Computed values

According to r2SCAN, Mg3NbPt12 (P4/mmm) has a bulk modulus of 219 GPa.